First-principles data

Formula & Symmetry & Theory & Result \\
\hline
GaLa$_{3}$O$_{6}$ & Cmc2$_{1}$, orthorhombic & r2SCAN & shear modulus 47.1 GPa; Young's modulus E 125 GPa; Poisson's ratio ν 0.33; ρ$_{calc}$ 6.12 g/cm³; bulk modulus (K) 123 GPa; universal anisotropy 0.26 \\
Ti4GaC2As & P-6m2 & r2SCAN & minimum titanium–carbon bond distance d$_{min}$ 2.13 angstrom; minimum titanium–arsenic bond distance d$_{min}$ 2.62 angstrom; minimum titanium–gallium bond distance d$_{min}$ 2.83 angstrom \\
F$_{11}$V$_{5}$ & P2$_{1}$/c, monoclinic & r2SCAN+U & V/N 14.4 Å³ per atom \\
CrGeOS & R3m, rhombohedral & r2SCAN+rVV10 & intraband plasma frequency 4.20 eV; rms electron group velocity at E$_{F}$ 5.73 ×10⁵ m/s; bulk resistivity × electron mean free path 22.5 ×10⁻¹⁶ Ω m²; lowest Drude plasma frequency 0.58 eV; max. plasma freq. 5.12 eV; resistivity–mean free path product along the best axis 15.5 ×10⁻¹⁶ Ω m² \\
Cu$_{2}$FrRbTe$_{2}$ & Cm, monoclinic & r2SCAN & non-SOC r2SCAN band gap 0.79 eV \\
Au$_{4}$InSi & P-1, triclinic & r2SCAN & V/N 19.6 Å³ per atom \\
NaAg2YCl6 & R3 & r2SCAN + SOC & spin-orbit-induced spin splitting in the valence band 12 meV; spin-splitting coefficient α$_{VB}$ 0.15 eV Å; spin splitting of the conduction band 0.00 meV \\
Ca$_{2}$Co$_{7}$ & R-3m, rhombohedral & r2SCAN & first-neighbor distance r(Co–Co) 2.39 angstrom; minimum calcium–cobalt bond distance d$_{min}$ 2.93 angstrom \\
BiCNZr$_{3}$ & P-3m1, trigonal & r2SCAN & Fermi-level density of states g(E$_{F}$) in the presence of SOC 0.44 per eV per atom \\
ClCuHgTe & Pbam, orthorhombic & r2SCAN+rVV10 & principal EFG component V$_{zz}$ at the Cl site 7.34 ×10²¹ V/m²; quadrupole asymmetry parameter for chlorine 0.01; unsigned quadrupole coupling constant (QCC) of Cl 14.5 MHz; max. NQR freq. (Cl) 7.25 MHz \\
CrGe$_{3}$Nd & P6$_{3}$/mmc, hexagonal & r2SCAN & average Bader charge of Nd 1.56 e; average Bader charge of Cr 0.68 e; average Bader charge of Ge -0.75 e \\
GaIn$_{3}$P$_{4}$ & P-43m, cubic & r2SCAN & stiffness matrix element C$_{11}$ 106 GPa; stiffness matrix element C$_{12}$ 55.2 GPa; stiffness matrix element C$_{44}$ 50.5 GPa \\